GGA-PBEsol predicts that neutral indium on the aluminum site in ordered In0.75Al0.25N [#156] (pure-element reservoirs, 32-atom supercell) has a formation energy E_f of 2.15 eV.
AM05 predicts that the (11-20) surface of KYS2 [R-3m] (8.1 Å film) has an electron affinity (EA) of 1.95 eV.
PBE+U gives ordered Zr0.25Ti0.75S2 [#65] an atomic volume of 21.2 Å³/atom.
GGA-PBE predicts that the (001) surface of MnAu2 [#139] (4.3-Å-thick slab) (remark: doubtful: it includes the strain energy of another functional's geometry) has an E_surf of 1.00 J/m².
GGA-PBEsol predicts that the (100) surface of güggenite (MgCu2O3) (6.0-Å-thick slab) has an E_surf of 1.02 J/m².
PET-OMat-S (machine-learned potential) predicts that a neutral hydrogen interstitial defect in Sn4GeSi7 [#6] (pure-element reservoirs, 24-atom supercell) has a formation energy E_f of 1.08 eV.
r²SCAN gives the (101) surface of rutile GeO2 [P42/mnm] (9.7 Å film) an ionization potential of 7.75 eV.
SevenNet-l3i5 (machine-learned potential) gives Ni3Ag3Sn2 [P-4m2] (remark: doubtful: it relaxed to a cell whose proportions differ from the given one's by over 8%) a bulk modulus K of 121 GPa.
LDA gives Sn substituting for Sb (next to 3 Ge and 1 Hg) in HgGeSb2 [R3m] (1 in 14) a mean density of states in a window of roughly ±0.4 eV centred on EF of 0.335 states/eV per atom.
LDA gives Hg substituting for Sc (site 2 of 3) in InSc3Al2N6 [P3m1] (1 in 9) a net μ_spin per cell of 0.916 μ_B and a highest spin moment of any atom of 0.145 μ_B.
r²SCAN gives ordered Zn0.75Cd0.25S0.75Se0.25 [#38] an E_f of -0.88 eV/atom.
HSE06@PBE predicts that the (11-20) surface of ordered Sn0.5Ge0.5Se0.5Te0.5 [#160] (6.3-Å-thick slab) has a calculated Eg of 0.72 eV.
r²SCAN predicts that TiVO4 [#30] has an atomic volume of 10.0 Å³/atom.
HSE gives a 2D form of ordered ZrTe1.5Se0.5 (remark: doubtful: it includes the strain energy of another functional's geometry) an enthalpy of mixing from the two-dimensional end members ZrTe2 and ZrSe2 of the same structure type of 10.54 meV atom⁻¹.
GGA-PBE predicts that ordered W0.75Mo0.25Se1.5Te0.5 [#6] (remark: doubtful: it includes the strain energy of another functional's geometry) has an E_f of -0.43 eV/atom.
HSE06@PBE gives the (110) surface of CsCl-type potassium chloride (10.9-Å-thick slab) a calculated Eg of 5.44 eV. Experiment gives bulk KCl (phase not stated) a band gap of 8.5 eV (77 K).
LDA predicts that scandium substituting for zirconium in zirconium germanate [#119] (site fraction 1/5) has a lattice parameter along the a axis of 3.782 angstrom, a cell parameter along the c axis of 10.15 angstrom, a mean dopant–neighbour distance over the 6 closest atoms of 2.074 angstrom and a relative variation of the volume per atom of -0.733 %.
PBE+D3 gives a 2D form of Sb2SeTe2 [#160] (1 monolayer) (remark: doubtful) an electron affinity (EA) of 4.00 eV.
HSE predicts that a 2D form of Ge2CrMoTe6 has a highest spin moment of any atom of 3.483 μ_B.
PET-OMAD-S (machine-learned potential) predicts that the (010) surface of HfTa2C3 [#71] (9.0-Å-thick slab) has an E_surf of 1.73 J/m².
GGA-PBE predicts that the (100) surface of ordered InP0.4As0.4Sb0.2 [#119] (6.5-Å-thick slab) has an electron affinity (EA) of 4.49 eV.
GGA-PBEsol gives neutral interstitial zirconium in zinc-blende zirconium carbide (32-atom supercell) (remark: doubtful: the moment doesn't fit the electron count, so bands are partly filled on this k-mesh) a net μ_spin per cell of 1.762 μ_B and a highest spin moment of any atom of 0.230 μ_B.
r²SCAN+D3(BJ) predicts that a 2D form of niobium oxide diiodide [#5] (2-layer) has an average nearest-neighbor distance ⟨dNN⟩ of 2.332 angstrom, a thickness between the outermost atoms of 12.04 angstrom and an average spacing between adjacent layers of 7.449 angstrom.
GGA-PBE gives TiTaSi4 [#13] a mean density of states in a window of roughly ±0.4 eV centred on EF of 0.286 states/eV per atom.